Simulation summary

formula  symmetry  case  method  result  experiment
Rb3PdNb4P8O32  P1  -  PBEsol  volume 16 Å³ per atom  -
YTaGe  P4/nmm  -  r2SCAN  density 8.98 g/cm³; energy above competing phases 4 meV/atom; cohesive energy 6.02 eV/atom; states at Fermi level 0.31 per eV per atom  -
praseodymium nickel silicide PrNiSi2  Cmcm  (1 1 1) surface, ISPIN = 1  r2SCAN  work function 3.9 eV  -
Rb3LiO8  I4/mmm  -  HSE06  volume 18 Å³ per atom  -
K3InAs2  Ibam  -  r2SCAN+rVV10  volume 33 Å³ per atom  -
cadmium oxyorthosilicate  P4/nmm  -  r2SCAN  net moment 0.0 μB per atom  -
strontium calcium oxide SrCa3O4  Pm-3m  V(O)^{×}  r2SCAN with the RPA's correction  energy of a vacancy of the most electronegative element with the RPA's correction 7.14 eV  -
chalcopyrite copper indium selenide  I-42d  -  r2SCAN  bulk modulus 61 GPa  bulk modulus = 48 GPa (chalcopyrite)